We ran r²SCAN on an O atom (bonded to 2 In and 1 Ga; 3.04 Å from the defect) at interstitial H (charge +1; as a hydroxyl; nearest metals In at 2.6 Å, Ga at 2.7 Å, Zn at 2.7 Å, Zn at 2.8 Å and Ga at 3.0 Å) in InGaZnO4 (amorphous) (remark: such values missed their lab check; a learned potential made the glass; the sign means little, as η is near 1) and found that its ¹⁷O quadrupole coupling C_Q (eQV_zz/h) is -3.69 MHz and its asymmetry η_Q of the quadrupole coupling tensor is 0.94.